Si(001)-2×1 surface without adsorbates, band of the antisymmetric Si-H stretch of SiH2 bonded to C and Si (one mode per cell) at the reacting site after the step Si2H6(g) → Si2H5* + H* (at the two atoms of one dimer (bare Si and bare C)), 2.4 nm² per periodic cell by rev-vdW-DF2 (remark: the product may have lower forms) => mean bond distance of the stretching bonds 1.500 Å
α-cristobalite SiO2(101) with 4.9 single silanols per nm², band of the Si-O stretch of OH bonded to Si (mixed with the motion of the slab's own bonds; the higher in wavenumber of 2 such; one mode per cell) at the reacting site after the step O-SiH3* + H2O → O-SiH2(OH)* + H2 (earlier: SiH3(NiPr2) binds at O-H and loses NiPr2 as HNiPr2), 1.6 nm² cell by PBEsol (remark: the product may have lower forms) => mean bond distance of the stretching bonds 1.625 Å